First-principles data

1. trigonal scandium gallium aluminum nitride ScGaAlN3 in P3m1, No. 156, -0.5% [1-100] uniaxial strain: DFT-r2SCAN lattice constant a 3.016 Å, lattice constant c 7.351 Å, density 5.248 g/cm³, mean distance to the nearest neighbour 2.099 Å, shortest distance from Sc to its first shell of neighbours 2.187 Å, longest distance from Sc to its first shell of neighbours 2.198 Å
2. orthorhombic Ca-Rh-Cu-Ga compound Ca2RhCuGa in Imm2, No. 44, 0.5 GPa: DFT-r2SCAN lattice constant a 4.166 Å, lattice constant b 8.982 Å, lattice constant c 5.441 Å, density 5.160 g/cm³, mean distance to the nearest neighbour 2.708 Å, shortest distance from Ca to its first shell of neighbours 3.036 Å
3. monoclinic scandium vanadium oxide Sc2V2O7 in C2/m, No. 12: DFT-r2SCAN lattice constant a 6.251 Å, lattice constant b 8.914 Å, lattice constant c 5.091 Å, density 3.611 g/cm³, mean distance to the nearest neighbour 1.841 Å, β of the conventional cell 99.97 °
4. tetragonal Al6As5Sb in P-4m2, No. 115, 1 GPa: DFT-r2SCAN lattice constant a 4.058 Å, lattice constant c 17.18 Å, density 3.863 g/cm³, mean distance to the nearest neighbour 2.472 Å, shortest distance from As to its first shell of neighbours 2.460 Å, longest distance from As to its first shell of neighbours 2.462 Å